DFT results

HSE06 hybrid DFT predicts that LaCoZn (No. 187) (using the LaIrZn cell parameters) (remark: doubtful: the cells may be in different spin or electronic states, so their differences needn't come from the stated change) has a frequency of the lowest Γ-point optical mode (negative values denote imaginary frequencies) of -145.5 cm⁻¹.
HISS predicts that Ca4Co (No. 221) has a frequency of the lowest Γ-point optical mode (negative values denote imaginary frequencies) of 78.24 cm⁻¹.
r2SCAN meta-GGA gives Zr6Ta3Ir2Rh (No. 65) ((100)-plane biaxial strain: +0.75%) a frequency of the lowest Γ-point optical mode (negative values denote imaginary frequencies) of -27.15 cm⁻¹.
r2SCAN meta-GGA gives Hf2ZrTi3N6 (No. 12) (under uniaxial strain of +1.6% in the [100] direction) a frequency of the lowest Γ-point optical mode (negative values denote imaginary frequencies) of 64.39 cm⁻¹.
r2SCAN meta-GGA predicts that FePd2Cu (P4/mmm) (+1.5% uniaxial strain along [001], other dimensions held) has a frequency of the lowest Γ-point optical mode (negative values denote imaginary frequencies) of 98.60 cm⁻¹.
r2SCAN meta-GGA gives ordered In0.25Al0.75As0.75P0.25 (No. 6) a frequency of the lowest Γ-point optical mode (negative values denote imaginary frequencies) of 54.19 cm⁻¹.
GFN1-xTB (tight binding) predicts that TiPt2S2Se4 (P3m1) (at 4 GPa) has a frequency of the lowest Γ-point optical mode (negative values denote imaginary frequencies) of -38.58 cm⁻¹.
HSE06 hybrid DFT gives V4CrFe (No. 123) (under biaxial strain of +2% in the (001) plane, other dimensions fixed) a frequency of the lowest Γ-point optical mode (negative values denote imaginary frequencies) of 111.0 cm⁻¹.
r2SCAN meta-GGA predicts that ditantalum silicide (No. 164) ((10-10)-plane biaxial strain: -1%) has a frequency of the lowest Γ-point optical mode (negative values denote imaginary frequencies) of 119.7 cm⁻¹.
PET-OMat-S (machine-learned potential) predicts that Ni3AgN (No. 221) ((001)-plane biaxial strain: +3%) has a frequency of the lowest Γ-point optical mode (negative values denote imaginary frequencies) of 123.0 cm⁻¹.
HSE06 hybrid DFT predicts that Na3AgTe (No. 176) has a frequency of the lowest Γ-point optical mode (negative values denote imaginary frequencies) of -32.45 cm⁻¹.
GGA-PBEsol gives Ti2GaSn (No. 119) a frequency of the lowest Γ-point optical mode (negative values denote imaginary frequencies) of 131.8 cm⁻¹, a basal-plane ρe-ph at room temperature of 31.25 micro-ohm cm, a c-axis resistivity due to electron-phonon scattering at room temperature of 28.34 micro-ohm cm, a λ of 0.316 and an electron MFP at room temperature of 5.077 nm.
r2SCAN meta-GGA gives CaMg3O2S2 (No. 5) a frequency of the lowest Γ-point optical mode (negative values denote imaginary frequencies) of 138.7 cm⁻¹, a direction-averaged optical dielectric constant of 3.908 and a polarization-averaged long-wavelength refractive index of 1.977.
GGA-PBEsol predicts that NaMoGa2F6 (Fm-3m) has a frequency of the lowest Γ-point optical mode (negative values denote imaginary frequencies) of -107.7 cm⁻¹.
HSE06 hybrid DFT predicts that In4AlGaP2As4 (No. 8) ((001)-plane biaxial strain: +0.75%) has a frequency of the lowest Γ-point optical mode (negative values denote imaginary frequencies) of 49.06 cm⁻¹.
HSE06 hybrid DFT predicts that Sr3Ag2Mg2P4 (No. 164) has a frequency of the lowest Γ-point optical mode (negative values denote imaginary frequencies) of 56.39 cm⁻¹.